Within r2SCAN, Ir7Si (No. 225) is found to have an a-axis lattice constant of 7.648 Å.
Ca6Cu2PdAu3 (No. 65) was studied in PBEsol, where its average volume per atom equals 22 Å^3/atom.
the (100) Mg2ZrRh surface (No. 139) (4.3 Å film) was studied in r2SCAN, where its work function φ equals 3.6 eV.
Within LDA, V_Au^{0} (next to 3 As) in ordered SrAuP0.5As0.5 (No. 187) (24-atom cell) (remark: doubtful) is found to have a total spin moment ms of the cell of 0.272 Bohr magnetons and a maximum local spin moment of 0.041 Bohr magnetons.
Within r2SCAN, the (11-20) CoNi2Cu surface (No. 166) (4.9 Å film) is found to have a work function φ of 4.4 eV.
The (100) surface of TiGeO4 (C2/m) (9.3 Å film) was studied in r2SCAN+D3(BJ), where its γ_surf equals 1.5 J/m2.
ordered Mg0.5Zn0.25Cd0.25S (No. 8) was studied in PBEsol, where its me* equals 0.20 m0.
Within HSE12s, a film, in (110) orientation, of ZrO2 (zirconium(IV) oxide) (about 7 Å thick) is found to have a calculated band-gap energy of 5.4 eV.
Within r2SCAN, ordered Si4Sn0.5Ge0.5C3 (No. 6) is found to have a DOS within ~0.4 eV of EF of 0.137 states/eV per atom.
the (10-10) Ti6In2O surface (No. 164) (15.2 Å film) was studied in LDA, where its work function φ equals 4.3 eV.
A neutral Na vacancy in NaSrRu2O6 (Pmc21) (40-atom cell) was studied in HSE06 (remark: doubtful), where its DOS within ~0.4 eV of EF equals 0.097 states/eV per atom, its spin polarization near the Fermi level equals -99.96 % and its total spin moment ms of the cell equals 21 Bohr magnetons.
Fe_Al in gamma-titanium monoaluminide (1 in 16) was studied in r2SCAN (remark: doubtful: a missing or small moment may come from starting with too little spin, or none), where its energy of substitution equals 1.3 eV.
Within r2SCAN, Te substituting for As in Ba2MgAs2 (Ibam) (1 in 12) is found to have an a-axis lattice constant of 7.186 Å, a b-axis lattice constant of 13.54 Å, a lattice parameter c of 6.682 Å, an average distance from the dopant site to its 2 nearest neighbors of 2.929 Å and a volume change per atom of 1.063 %.
AgAuSn2Sb2 (No. 29) was studied in PET-MAD-S 1.6 (machine-learned potential), where its formation enthalpy equals 0.0 eV/atom.
Within r2SCAN, V_Ba^{0} (9-fold site) in Ba2MgP2 (No. 36) (30-atom cell) is found to have an average outward displacement of the defect's nearest neighbors of -0.003 Å and a maximum host-atom displacement Δr_max of 0.461 Å.
CrTi3C2N2 (No. 99) was studied in r2SCAN, where its DOS within ~0.4 eV of EF equals 0.225 states/eV per atom and its maximum local spin moment equals 2.467 Bohr magnetons.